rVV10 run on La2SnBr2 [R-3m, No. 166], at the lattice parameters of La2SnI2 finished: calculated minimum direct band gap = 0.507 eV
r²SCAN run on B2PN [I-42d, No. 122] finished: calculated minimum direct band gap = 2.728 eV
r²SCAN run on Ba2CaB2O6 [R-3m, No. 166] finished: calculated minimum direct band gap = 4.994 eV
SCAN0 run on SiSn [F-43m], -0.75% biaxial strain in the (111) plane finished: calculated minimum direct band gap = 2.405 eV, strain energy = 1.639 meV per atom, avg. in-plane stress (+ = tension) = -1.316 GPa